| formula | space group | functional | result |
|---|---|---|---|
| Li$_4$MnZr$_2$Cl$_{12}$ | Cmmm, #65 | PBEsol | PBEsol percentage of the other modes' thermal expansion cancelled at 300 K by phonons that stiffen on expansion 0.0 %; adiabatic temperature rise per unit pressure at 300 K (PBEsol) 19.2 K/GPa |
| Li$_4$HgP$_2$ | R3m, #160 | PBEsol | PBEsol percentage of the other modes' thermal expansion cancelled at 300 K by phonons that stiffen on expansion 0.0 %; B(0 K)·[α$_V$(300 K)/3]² calculated with PBEsol 36.1 J/(m³ K²) |